Formula & System & Functional & Largest ratio of power factor to scattering time at 300 K [×10¹⁰ W/(m K² s)] & Largest ratio of power factor to scattering time at 600 K [×10¹⁰ W/(m K² s)] & Largest ratio of power factor to scattering time at 900 K [×10¹⁰ W/(m K² s)] \\
\hline
B1 lead selenide & mobile electrons & HSE06 + SOC & 5.0 & 20 & 43 \\